Q: What does PBEsol give for the band of the O-H stretch of hydrogen-bonded OH bonded to Si (the higher in wavenumber of 2 such; one mode per cell) at the reacting site before the step Zr-O-H* + HfCl4 → Zr-O-HfCl3* + HCl (earlier: ZrCl4 binds at O-H and loses Cl as HCl, then H2O replaces the grafted group's Cl with OH, releasing HCl (three times)) on (101) surface of α-cristobalite SiO$_2$ with 4.9 Q³ silanols/nm² (1.6 nm² per periodic cell)?
A: The mean bond length ⟨r⟩ of the stretching bonds is 1.002 Å.

Q: What does ωB97M-V/SMD//B3LYP-D4 with no outer waters and a literature proton hydration energy give for the aqueous half-reaction [Fe(C3H4N2)(H2O)5]³⁺ + e⁻ ⇌ [Fe(C3H4N2)(H2O)5]²⁺ (ligand, in any protonation state: pyrazole) (remark: this method missed its lab check; the method's mean absolute error on like measurements is 0.49 V)?
A: The standard reduction potential E° versus the standard hydrogen electrode is 1.87 V.

Q: What does r2SCAN+rVV10 give for the reaction Si-O + H2O → Si-OH + H-O of one molecule with one Si-O bond in TiSi$_2$O$_6$ (amorphous) (at one 1.61 Å bond picked for a low transition state, with the attacked Si bonded to 4 O, and the leaving O to 1 Si and 2 Ti at angles of 111° and 138° to the bond, at the transition state) (remark: a learned potential made the glass; other bonds change too; the attacked bond doesn't fully break)?
A: The imaginary-mode wavenumber with the rest of the host held rigid is 56 cm^-1, the interatomic distance from the attacked Si center to the leaving-group O is 1.73 Å, the Si···O separation of the attacked centre and the guest molecule's O is 2.22 Å, the r(O_mol···H_transferred) is 2.13 Å and the internuclear distance r from the migrating H to the leaving-group O is 0.97 Å.

Task: estimate the r2SCAN+rVV10 result for an isolated Ta adatom on Au(111) under 1.5% biaxial tensile strain (remark: not checked against measurements; the adatom is metastable, as it's lower once it enters or rearranges the surface).
Answer: hopping barrier along the easiest diffusion direction 0.144 eV and energy barrier for the exchange mechanism with a surface atom 0.124 eV

Q: What does r2SCAN+rVV10 give for polar o-ZrO$_2$ with 12.5% of the cations replaced by Gd and 3.12% of the O sites left vacant as compensation (in-plane lattice fixed to the polar phase's (001) plane at -2% biaxial strain, most stable orientation of this phase, one Zr$_{28}$Gd$_4$O$_{62}$ special quasirandom structure)?
A: The V/N$_{cation}$ is 34.63 Å³ and the average biaxial film stress σ$_f$ (compressive negative) is -2.8 GPa.

Task: estimate the HSE06 result for Bi on Al's site in alpha-Al2O3 (R-3c) (net spin 1 μB at charge +1 and 0 μB at charge 0) (remark: such energies were too low in their lab check).
Answer: vertical transition energy for radiative electron capture, initial charge state +1 4.10 eV, optical ionization energy (vertical) for electron detrapping from charge 0 6.47 eV, photon energy of vertical emission on hole capture at charge 0, if radiative 1.65 eV and vertical absorption energy for exciting a valence band electron to the defect at charge +1 4.02 eV

Task: estimate the r2SCAN+rVV10 result for the band of the symmetric N-H stretch of hydrogen-bonded NH2 bonded to Si (2 modes per cell) at the reacting site before the step N-H* + SiMe3(NMe2) → N-SiMe3* + HNMe2 on β-Si$_3$N$_4$(10$\bar{1}$0) (NH$_2$: 4.5 nm⁻², NH: 4.5 nm⁻²) (1.3 nm² per periodic cell) (remark: such values missed their lab check in r2SCAN+rVV10).
Answer: harmonic wavenumber of the lowest mode in the band 3424 cm^-1 and upper end of the band's harmonic frequency range 3430 cm^-1

Task: estimate the r2SCAN result for the vacancy-Zn pair (VIn–ZnIn) in bixbyite In$_2$O$_3$ (Ia$\bar{3}$, cubic) (on In bonded to 6 O at 2.18 Å on average and In bonded to 6 O at 2.19 Å on average, magnetization 2 μB per cell at charge 0 and 1 μB per cell at charge -1) (remark: from an extrapolated curve; such values missed their lab check).
Answer: Franck–Condon shift d$_{FC}$ in charge state -1, from the geometry of charge state 0 1.58 eV

Task: estimate the r2SCAN on r2SCAN+rVV10 geometries result for the adsorbed product of the step O-H* + AlMe2(OiPr) → O-AlMe(OiPr)* + CH4 on hydroxylated (0001) surface of wurtzite ZnO with 5.6 bridging OH groups per nm² (adsorbate coverage of 0.92 per nm²) (remark: the slab has an unscreened polarization field; the product may have lower forms).
Answer: ΔE$_{vac}$ relative to the adsorbate-free surface 1.23 eV

Task: estimate the r2SCAN result for cubic NbN (Fm$\bar{3}$m, cubic) (stretched along [210], otherwise unconstrained) (remark: in r2SCAN the structure is unstable, or nearly so, even before it's strained).
Answer: lateral strain ε$_{lat}$ normal to the plane containing the load axis and [001] at 6.9% longitudinal tensile strain -3.8 % and lateral strain ε$_{lat}$ normal to the plane containing the load axis and [001] at 7.5% longitudinal tensile strain -4.6 %

Task: estimate the PBEsol with a finer k-mesh on r2SCAN+rVV10 geometries result for a shorted capacitor of polar (Pca21) ZrO2 (001) between W(110) electrodes (8 cation planes thick, bcc W strained to fit the film, abrupt single-domain model, polarization counted from cubic fluorite, with 1/2 H added for each outermost cation at its top interface, polarized away from the top interface) (remark: the same calculation in HSE06 missed its lab check).
Answer: electron injection barrier at the electrode from which the polarization points away 1.31 eV, conduction-band offset from the electrode Fermi level (P toward the interface) 1.64 eV, hole injection barrier at the electrode from which the polarization points away 2.54 eV and hole Schottky barrier height with polarization pointing toward the interface 2.21 eV

Q: What does B2GP-PLYP-D3(BJ)//ωB97X-D3(BJ) give for gaseous MoF5(hmds) (name: (bis(trimethylsilyl)amido)pentafluoromolybdenum) (remark: not checked against measurements; the ion is at best metastable)?
A: The AIE is 9.57 eV.

Task: estimate the r2SCAN on r2SCAN+rVV10 geometries result for an isolated slab with 6 metal-atom layers built from bulk antipolar Pbca HfO$_2$ in the (001) orientation (indexed to lattice parameters 10.0, 5.2 and 5.0 Å, clean slab, each 52 Å² surface cell containing 1 O vacancy and 2 La on second-cation-layer Hf sites) (remark: the same calculation in r2SCAN+rVV10 missed its lab check; includes a lasting rearrangement of the host).
Answer: energy of segregation from the slab's innermost layers (negative when energetically favourable) -0.483 eV per La

Q: What does optB88-vdW on rev-vdW-DF2 geometries give for an ordered monolayer of the phosphonic acid C10H6F17O3P (R-PO(OH)2 → RPO3H* + ½ H2, R = 1H,1H,2H,2H-perfluorodecyl) on adsorbate-free RuAl(110) (surface density 2.28 molecules per nm², 2 in each cell) (remark: not checked against measurements; r2SCAN+rVV10's magnetism here may be an artefact)?
A: The ΔE$_{rxn}$ per molecule (vs uncoated surface + gas, negative if favourable) is -2.93 eV.

Q: What does r2SCAN on HSE06 geometries give for the H-Al pair (H$_\text{i}$–Al$_\text{Ti}$) in anatase TiO$_2$ (I4$_1$/amd, tetragonal) (charge +1, spin 1/2, about Cs symmetry, nucleus: O with 3 Ti at 1.92 to 1.99 Å, 2.73 Å from the atom with the most spin, mean of 2 alike) (remark: a lower, rearranged state exists)?
A: The ¹⁷O NQCC is -0.99 MHz and the spin-up minus spin-down electron count in the atom's Voronoi cell is 0.044 electrons.

Task: estimate the r2SCAN with semicore states result for an In atom (bonded to 6 O at 2.10 to 2.46 Å) in amorphous ternary oxide containing indium and gallium in a mole ratio of 2 to 1 (non-defective cell, melt-quench realization 6) (remark: such values missed their lab check, which had only other elements; a learned potential made the glass).
Answer: ¹¹⁵In C_Q 276 MHz

Task: estimate the RPBE on PBEsol geometries result for the Zr vacancy at the prismatic ⟨a⟩ edge dislocation in hexagonal Zr (P6$_3$/mmc, hexagonal) (Burgers vector b = 1/3⟨11-20⟩, dislocation line ∥ [0001], glide plane (1$\bar{1}$00), defect spacing along the line 10.2 Å) (remark: the same calculation in r2SCAN missed its lab check in other metals).
Answer: binding energy to the dislocation (positive = attractive) 1.64 eV

Q: What does RPBE//r2SCAN+rVV10 give for the reaction CH3* + H* → CH4(g) (recombinative desorption) at two top atoms that face each other across a trough (Ge-CH3 and Ge-H) on otherwise H-covered Si(110) (1.25 nm² cell) (remark: not checked against measurements; a state with two lone dangling bonds may have a lower, spin-polarized form)?
A: The reaction energy to the separated products is 0.75 eV, the reaction energy with products still adsorbed is 0.81 eV and the energy cost of desorbing the gaseous product from the surface is -0.05 eV.

Q: What does DD-RSH-CAM give for a Br substitutional on P (BrP) in tetragonal ordered In$_{0.5}$Al$_{0.5}$P (P$\bar{4}$m2, tetragonal) (remark: a further charge may be stable)?
A: The highest thermodynamically stable charge state is 2 e and the lowest stable charge state is 0.00 e.

Task: estimate the HSE06 ΔSCF on r2SCAN geometries result for a Ga atom (with a share of the trapped electrons; neighbours O at 1.88, 1.91 and 1.93 Å; nearest metal In at 2.66 Å; 1.38 Å from the defect) at an O vacancy (charge 0; the missing O was bonded to 1 In and 2 Ga; nearest metals Ga at 1.4 Å, In at 2.0 Å, Ga at 2.7 Å, Ga at 2.9 Å and Ga at 3.3 Å) in amorphous In-Ga oxide (In:Ga = 1:5) (remark: not checked against measurements; a learned potential made the glass).
Answer: E$_B$(Ga 2p) − ⟨E$_B$(Ga 2p, defect-free film)⟩ -0.53 eV

Task: estimate the rev-vdW-DF2 result for the reaction Ir(C2H4)2(Cp)* → Ir(cyclo[CCHCHCHCH])(C2H4)2* + H* on Ir(211) (remark: the barrier may be far too high, as the path may not begin at the reactant's lowest pose; it probably has a faster way to split).
Answer: d(C–H) at the transition state for the bond being cleaved 1.42 Å, magnitude of the TS imaginary frequency with the slab atoms held fixed 760 cm^-1, net atomic Bader charges summed over the adsorbate in the transition state -0.30 e and change in forward activation energy on including zero-point energy -0.07 eV

Q: What does r2SCAN+rVV10 on r2SCAN geometries give for the recoil ejection of H2O from the surface of hydroxylated monoclinic HfO2(001), with 7.6 bridging OH per nm², then modified (added HCl: 5.7 per nm²) (whole H$_2$O group kicked along the outward surface normal, 1 O–Hf bond to the surface, group's O atom 1.14 Å below the topmost atom, 1.06 nm² cell, 0 K) (remark: not checked against measurements)?
A: The E$_{removal}$ (neutral H$_2$O to infinite separation, unrelaxed) is 2.18 eV.

Task: estimate the r2SCAN+rVV10//rev-vdW-DF2 result for the reaction CH3CH(CH2)NC(CH3)NCH(CH3)CH3* → CH3CH(CH2)NC(CH2)NCH(CH3)CH3* + H* on Ni/Si-terminated NiSi(010) (axes b < a < c) (remark: not checked against measurements; the surface itself rearranges).
Answer: energy of reaction with all species adsorbed separately -0.36 eV

Q: What does r2SCAN+rVV10 give for Sc+W co-substituted HfO$_2$ with the tetragonal P42/nmc structure (cation-site fractions: 12.5% Sc, 6.25% W) (relaxed lattice parameters and positions (zero stress), one Hf$_{26}$Sc$_4$W$_2$O$_{64}$ SQS, no configurational averaging) (remark: not checked against measurements; the tetragonal cell is distorted, and is tetragonal only on average; the atoms moved further after the cell was relaxed, which leaves some stress)?
A: The ⟨ε$_∞$⟩ is 4.84.